Formula & Case & Functional & Remark & Result \\
\hline
monoclinic HfO$_2$ & scandium–lanthanum defect pair (Sc$_\text{Hf}$–La$_\text{Hf}$), charge -1, spin 1/2, about C1 symmetry, nucleus: Sc with 7 O at 2.03 to 2.63 Å, part of the defect, 2.04 Å from the atom with the most spin & DD-PBE0 on HSE06 geometries & not checked against measurements; this charge is never the stable one & scandium-45 quadrupole coupling constant (QCC) 13.3 MHz \\
monoclinic ZrO$_2$ & hydrogen–scandium defect pair (H$_\text{i}$–Sc$_\text{Zr}$), charge +1, spin 1/2, about C1 symmetry, nucleus: Sc with 7 O at 2.11 to 2.27 Å and 1 H at 2.28 Å, part of the defect, 2.27 Å from the atom with the most spin & DFT-HSE06 & not checked against measurements; a lower, rearranged state exists & scandium-45 quadrupole coupling constant (QCC) 9.80 MHz; EFG asymmetry parameter η 0.63 \\
2H-AlN & nitrogen–scandium defect pair (N$_\text{i}$–Sc$_\text{Al}$), charge 0, spin 1/2, about Cs symmetry, nucleus: Sc with 6 N at 2.03 to 2.78 Å, part of the defect, 2.08 Å from the atom with the most spin & DFT-HSE06 & not checked against measurements; the sign means little, as η is near 1 & scandium-45 quadrupole coupling constant (QCC) -25.6 MHz; EFG asymmetry parameter η 0.97 \\